DFT results

## Zr$_2$AuAg (P4mm)
DFT-PBEsol results
elastic stiffness coefficient c$_{13}$: 106.9 GPa
elastic stiffness coefficient c$_{33}$: 189.9 GPa
elastic stiffness coefficient c$_{44}$: 80.75 GPa
Poisson's ratio from the Hill-averaged bulk and shear moduli: 0.307
longitudinal sound velocity v$_l$ (polycrystalline): 4.503 km s⁻¹
speed of sound (shear waves, polycrystal): 2.374 km s⁻¹

## MnCo5Ga2 (I4/mmm)
DFT-PBEsol results
elastic stiffness coefficient c$_{13}$: 174.6 GPa
elastic stiffness coefficient c$_{33}$: 267.0 GPa
elastic stiffness coefficient c$_{44}$: 137.2 GPa
maximum local spin moment: 2.807 Bohr magnetons
Poisson's ratio from the Hill-averaged bulk and shear moduli: 0.317
longitudinal sound velocity v$_l$ (polycrystalline): 5.937 km s⁻¹

## MnCo$_5$Zn$_2$ (I4/mmm)
DFT-PBEsol results
elastic stiffness coefficient c$_{13}$: 174.2 GPa
elastic stiffness coefficient c$_{33}$: 223.8 GPa
elastic stiffness coefficient c$_{44}$: 135.6 GPa
maximum local spin moment: 2.502 Bohr magnetons
Poisson's ratio from the Hill-averaged bulk and shear moduli: 0.330
longitudinal sound velocity v$_l$ (polycrystalline): 5.676 km s⁻¹

## Li$_2$RaSnSe$_4$ (I$\bar{4}$2m)
DFT-PBEsol results
elastic stiffness coefficient c$_{13}$: 22.82 GPa
elastic stiffness coefficient c$_{33}$: 42.30 GPa
elastic stiffness coefficient c$_{44}$: 15.28 GPa
Poisson's ratio from the Hill-averaged bulk and shear moduli: 0.294
longitudinal sound velocity v$_l$ (polycrystalline): 3.287 km s⁻¹
speed of sound (shear waves, polycrystal): 1.776 km s⁻¹

## Ti2MoAu (P4/mmm)
DFT-PBEsol results
elastic stiffness coefficient c$_{13}$: 125.0 GPa
elastic stiffness coefficient c$_{33}$: 253.1 GPa
elastic stiffness coefficient c$_{44}$: 34.86 GPa
Poisson's ratio from the Hill-averaged bulk and shear moduli: 0.374
longitudinal sound velocity v$_l$ (polycrystalline): 4.834 km s⁻¹
speed of sound (shear waves, polycrystal): 2.171 km s⁻¹

## TaNiGa (P$\bar{6}$m2)
DFT-PBEsol results
elastic stiffness coefficient c$_{13}$: 129.5 GPa
elastic stiffness coefficient c$_{33}$: 310.4 GPa
elastic stiffness coefficient c$_{44}$: 88.74 GPa
Poisson's ratio from the Hill-averaged bulk and shear moduli: 0.297
longitudinal sound velocity v$_l$ (polycrystalline): 5.161 km s⁻¹
speed of sound (shear waves, polycrystal): 2.772 km s⁻¹

## Te$_2$As$_2$S (R$\bar{3}$m)
DFT (LDA) results
elastic stiffness coefficient c$_{13}$: 22.62 GPa
elastic stiffness coefficient c$_{33}$: 42.95 GPa
elastic stiffness coefficient c$_{44}$: 19.01 GPa
Poisson's ratio from the Hill-averaged bulk and shear moduli: 0.238

## Ga4AlP4As (I-4m2)
DFT-PBEsol results
elastic stiffness coefficient c$_{13}$: 59.13 GPa
elastic stiffness coefficient c$_{33}$: 127.2 GPa
elastic stiffness coefficient c$_{44}$: 62.52 GPa
Poisson's ratio from the Hill-averaged bulk and shear moduli: 0.249
empirically estimated Vickers hardness: 7.457 GPa
longitudinal sound velocity v$_l$ (polycrystalline): 6.041 km s⁻¹

## IrCo3Ni (R3m)
DFT (r2SCAN) results
elastic stiffness coefficient c$_{13}$: 119.0 GPa
elastic stiffness coefficient c$_{33}$: 422.9 GPa
elastic stiffness coefficient c$_{44}$: 90.50 GPa
maximum local spin moment: 2.037 Bohr magnetons
Poisson's ratio from the Hill-averaged bulk and shear moduli: 0.282
longitudinal sound velocity v$_l$ (polycrystalline): 5.737 km s⁻¹

## WNi2 (P6/mmm)
DFT-PBEsol results
elastic stiffness coefficient c$_{13}$: 142.2 GPa
elastic stiffness coefficient c$_{33}$: 579.3 GPa
elastic stiffness coefficient c$_{44}$: 72.98 GPa
Poisson's ratio from the Hill-averaged bulk and shear moduli: 0.325
longitudinal sound velocity v$_l$ (polycrystalline): 5.555 km s⁻¹
speed of sound (shear waves, polycrystal): 2.832 km s⁻¹

## IrRh$_6$Co$_7$ (P3m1)
DFT-PBEsol results
elastic stiffness coefficient c$_{13}$: 153.6 GPa
elastic stiffness coefficient c$_{33}$: 446.8 GPa
elastic stiffness coefficient c$_{44}$: 101.1 GPa
maximum local spin moment: 1.814 Bohr magnetons
Poisson's ratio from the Hill-averaged bulk and shear moduli: 0.291

## K$_2$AgVCl$_6$ (P$\bar{3}$m1)
DFT-PBEsol results
elastic stiffness coefficient c$_{13}$: 4.74 GPa
elastic stiffness coefficient c$_{33}$: 26.56 GPa
elastic stiffness coefficient c$_{44}$: 0.86 GPa
maximum local spin moment: 1.794 Bohr magnetons
Poisson's ratio from the Hill-averaged bulk and shear moduli: 0.368

## Mg$_2$TeCl$_2$ (R$\bar{3}$m)
rVV10 results
elastic stiffness coefficient c$_{13}$: 12.35 GPa
elastic stiffness coefficient c$_{33}$: 33.26 GPa
elastic stiffness coefficient c$_{44}$: 9.56 GPa
Poisson's ratio from the Hill-averaged bulk and shear moduli: 0.263

## Zr$_2$VCu$_3$ (R$\bar{3}$m)
DFT (r2SCAN) results
elastic stiffness coefficient c$_{13}$: 71.15 GPa
elastic stiffness coefficient c$_{33}$: 210.1 GPa
elastic stiffness coefficient c$_{44}$: 53.10 GPa
maximum local spin moment: 2.027 Bohr magnetons
Poisson's ratio from the Hill-averaged bulk and shear moduli: 0.330
longitudinal sound velocity v$_l$ (polycrystalline): 4.824 km s⁻¹

## Pb$_3$CdS$_2$Se$_2$ (R$\bar{3}$m)
DFT-PBEsol results
elastic stiffness coefficient c$_{13}$: 48.48 GPa
elastic stiffness coefficient c$_{33}$: 87.01 GPa
elastic stiffness coefficient c$_{44}$: 33.87 GPa
Poisson's ratio from the Hill-averaged bulk and shear moduli: 0.327
longitudinal sound velocity v$_l$ (polycrystalline): 3.460 km s⁻¹
speed of sound (shear waves, polycrystal): 1.756 km s⁻¹

## MgCd3SeTe3 (P3m1)
DFT-PBEsol results
elastic stiffness coefficient c$_{13}$: 29.30 GPa
elastic stiffness coefficient c$_{33}$: 68.48 GPa
elastic stiffness coefficient c$_{44}$: 10.85 GPa
Poisson's ratio from the Hill-averaged bulk and shear moduli: 0.359
longitudinal sound velocity v$_l$ (polycrystalline): 3.345 km s⁻¹
speed of sound (shear waves, polycrystal): 1.569 km s⁻¹

## ZrInSeS (R3m)
DFT-PBEsol results
elastic stiffness coefficient c$_{13}$: 16.62 GPa
elastic stiffness coefficient c$_{33}$: 67.66 GPa
elastic stiffness coefficient c$_{44}$: 14.64 GPa
Poisson's ratio from the Hill-averaged bulk and shear moduli: 0.268
longitudinal sound velocity v$_l$ (polycrystalline): 3.583 km s⁻¹
speed of sound (shear waves, polycrystal): 2.017 km s⁻¹

## Co$_7$Pd$_2$Ni$_5$ (P3m1)
DFT-PBEsol results
elastic stiffness coefficient c$_{13}$: 138.0 GPa
elastic stiffness coefficient c$_{33}$: 401.1 GPa
elastic stiffness coefficient c$_{44}$: 72.82 GPa
maximum local spin moment: 1.780 Bohr magnetons
Poisson's ratio from the Hill-averaged bulk and shear moduli: 0.318

## Ti$_2$MoFe (P4/mmm)
DFT (r2SCAN) results
elastic stiffness coefficient c$_{13}$: 127.7 GPa
elastic stiffness coefficient c$_{33}$: 294.7 GPa
elastic stiffness coefficient c$_{44}$: 62.74 GPa
Poisson's ratio from the Hill-averaged bulk and shear moduli: 0.345
longitudinal sound velocity v$_l$ (polycrystalline): 6.199 km s⁻¹
speed of sound (shear waves, polycrystal): 3.017 km s⁻¹

## Pt$_2$PdNi$_3$ (P3m1)
DFT-PBEsol results
elastic stiffness coefficient c$_{13}$: 151.3 GPa
elastic stiffness coefficient c$_{33}$: 378.6 GPa
elastic stiffness coefficient c$_{44}$: 78.55 GPa
maximum local spin moment: 0.820 Bohr magnetons
Poisson's ratio from the Hill-averaged bulk and shear moduli: 0.324
longitudinal sound velocity v$_l$ (polycrystalline): 5.033 km s⁻¹

## NaLiTe (P$\bar{6}$2m)
DFT-PBEsol results
elastic stiffness coefficient c$_{13}$: 14.90 GPa
elastic stiffness coefficient c$_{33}$: 54.06 GPa
elastic stiffness coefficient c$_{44}$: 17.92 GPa
Poisson's ratio from the Hill-averaged bulk and shear moduli: 0.225

## HgP$_2$ (Cm)
DFT-PBEsol results
remark: doubtful: it relaxed to a cell whose proportions differ from the given one's by over 8%
elastic stiffness coefficient c$_{13}$: 10.20 GPa
elastic stiffness coefficient c$_{33}$: 31.79 GPa
elastic stiffness coefficient c$_{44}$: 2.53 GPa
Poisson's ratio from the Hill-averaged bulk and shear moduli: 0.297

## Ga3AlN3P (R3m)
PBEsol+D3(BJ) results
elastic stiffness coefficient c$_{13}$: 90.12 GPa
elastic stiffness coefficient c$_{33}$: 302.5 GPa
elastic stiffness coefficient c$_{44}$: 66.43 GPa
Poisson's ratio from the Hill-averaged bulk and shear moduli: 0.292
empirically estimated Vickers hardness: 11.76 GPa

## Au$_2$SbTe (R$\bar{3}$m)
DFT-PBEsol results
elastic stiffness coefficient c$_{13}$: 90.93 GPa
elastic stiffness coefficient c$_{33}$: 106.2 GPa
elastic stiffness coefficient c$_{44}$: 50.38 GPa
Poisson's ratio from the Hill-averaged bulk and shear moduli: 0.399
longitudinal sound velocity v$_l$ (polycrystalline): 3.276 km s⁻¹
speed of sound (shear waves, polycrystal): 1.342 km s⁻¹